We ran DFT-PBEsol on Mg2PtPd3 (Cmmm) (remark: without LO-TO splitting) and found that its highest zone-center phonon is 297 cm⁻¹.